DFT results

Compound	Symmetry	System	Functional	Remark	Formation energy [eV]
ZnO	P42/mnm	neutral Li interstitial, under +3% of biaxial strain in the (001) plane, 32-atom cell, O-rich	DFT (PBEsol)	-	-0.7
ordered Si₀.₅Ge₀.₅	P6₃mc	neutral Ge vacancy (V_Ge) (site 2 of 2), 32-atom cell, Ge-rich	DFT (PBE)	doubtful: it includes the strain energy of another functional's geometry	2.1
Ti₅Si₃C	P6₃/mcm	neutral Si-on-C antisite (Si_C), 36-atom cell, from the pure elements	DFT (PBE)	doubtful: it includes the strain energy of another functional's geometry	1.8
Cu₃Ge	P6̄m2	neutral O interstitial (Oᵢ), 36-atom cell, Cu-rich	DFT-LDA	doubtful: it includes the strain energy of another functional's geometry	-1.2
Bi₂Sb₂Te₅Se	P1	neutral Sb vacancy (V_Sb) (site 2 of 2), 30-atom cell, from the pure elements	SevenNet-0 (machine-learned potential)	-	0.8
BaSrRu₂O₆	Amm2	neutral O vacancy (V_O) (site 3 of 4), 30-atom cell, from the pure elements	DFT-LDA	doubtful: it includes the strain energy of another functional's geometry	4.3
TaWSi₂C₄	P3m1	neutral Ta vacancy (V_Ta), 32-atom cell, from the pure elements	DFT (PBEsol)	doubtful: it includes the strain energy of another functional's geometry	4.1
HgTaO₃	Pm3̄m	neutral O vacancy (V_O), 40-atom cell, from the pure elements	vdW-DF2	doubtful: it includes the strain energy of another functional's geometry	4.4
zinc blende ZnS	F-43m	neutral S vacancy, 32-atom cell, S-rich	DFT-LDA	-	4.0
Ge₂Sc₂Te₅	P3̄m1	neutral native Te interstitial (Teᵢ), 36-atom cell, from the pure elements	rVV10	-	2.3
Heusler NbRu₂Al	-	neutral Nb vacancy (V_Nb), 32-atom cell, from the pure elements	PET-MAD-S 1.6 (machine-learned potential)	-	4.3
Ga2Al3AsSb4	Cm	neutral Sb vacancy (site 2 of 4), 30-atom cell, from the pure elements	r2SCAN meta-GGA	doubtful: it includes the strain energy of another functional's geometry	3.3
WMoS₂Se₂	P3m1	neutral Mo vacancy (V_Mo), 24-atom cell, from the pure elements	PBE+D3(BJ)	-	5.8
CaCu5-type LaNi₅	-	neutral Ni vacancy (V_Ni) (6-fold site), 36-atom cell, La-rich	DFT (PBEsol)	-	0.6
Y₂Pd₂Pb	P4/mbm	neutral Pd-on-Pb antisite (Pd_Pb), 30-atom cell, from the pure elements	DFT (PBEsol)	-	0.3
In2GaP3	P3m1	neutral In-on-Ga antisite, 24-atom cell, from the pure elements	DFT (PBEsol)	-	0.2
TaMo₃S₆Se₂	Pm	neutral native Mo interstitial (Moᵢ), 24-atom cell, from the pure elements	r²SCAN+D3(BJ)-ATM+SOC	doubtful: it includes the strain energy of another functional's geometry	0.5
Ga5InAs6	P3m1	neutral Li interstitial, 36-atom cell, from the pure elements	AM05	doubtful: it includes the strain energy of another functional's geometry	0.1
PbSnSSe	R3m	neutral H interstitial, 28-atom cell, from the pure elements	PET-OMat-S (machine-learned potential)	-	1.0
ScInGaN₃	P3m1	neutral In-on-Ga antisite (In_Ga), 24-atom cell, from the pure elements	DFT (PBE)	-	0.8
HfZr4N5	C2/m	neutral Zr vacancy (site 1 of 2), 30-atom cell, from the pure elements	DFT (PBE)	-	2.4
Ti	P6/mmm	neutral Ti vacancy (14-fold site), 36-atom cell, from the pure elements	r2SCAN meta-GGA	-	3.6
ordered In₀.₂₅Ga₀.₇₅N	Pm	neutral N vacancy (V_N) (site 3 of 4), 32-atom cell, from the pure elements	DFT (PBE)	-	2.6
CuCrHfSe4	P2/m	neutral Se interstitial, 28-atom cell, from the pure elements	DFT (PBE)	doubtful: it includes the strain energy of another functional's geometry	4.0